compound & space group & theory & result \\
\hline
Pd5ZnAl4 & P4/mmm, no. 123 & r2SCAN & C11 202 GPa; C12 154 GPa; C13 152 GPa; C33 197 GPa; C44 90.1 GPa; C66 89.5 GPa \\
ThCdAsN & R-3m, no. 166 & r2SCAN & ΔE(VB1–VB2) 0.00 eV \\
Ca3Rh9Sn3Si2 & P-62m, no. 189 & r2SCAN & n(Rh 4d) per atom summed over filled states 8.6; rhodium 4d band centre (filled states only, Fermi level at zero) -2.37 eV; n(Sn 5s) per atom summed over filled states 1.3; tin 5s band centre (filled states only, Fermi level at zero) -8.24 eV; n(Sn 5p) per atom summed over filled states 2.7; tin 5p band centre (filled states only, Fermi level at zero) -3.55 eV \\
C16H12Cl2O4 & P-1, no. 2 & HSE06 & calculated Eg^dir 4.43 eV; calculated band gap with SOC 4.38 eV \\